DFT results

Zr2VMo2Ir [Cmcm]
functional: MS-B86bl
remark: doubtful: it includes the strain energy of another functional's geometry
energy of mixing from Zr2V3Ir and Zr2Mo3Ir in the P63/mmc structure: -21.11 meV/atom